HISS predicts that O-site vacancy in amorphous quaternary In–Ga–Zn–O, In:Ga:Zn = 3:2:1 (EF = E_CBM, μ = ½E(O₂)) (remark: a learned potential made the glass; not checked against measurements) has a sample-to-sample standard deviation of the lowest-energy-site formation energy, charge state +2 of 0.28 eV and a sample-to-sample standard deviation of the lowest-energy-site formation energy, charge state 0 of 0.36 eV.
HISS predicts that O-vacancy defect in an a-In-Zn-O film composition of In:Zn = 1:2 (atomic) (EF = E_CBM, μ = ½E(O₂)) (remark: a learned potential made the glass; not checked against measurements) has a sample-to-sample standard deviation of the lowest-energy-site formation energy, charge state +2 of 0.32 eV and a sample-to-sample standard deviation of the lowest-energy-site formation energy, charge state 0 of 0.37 eV.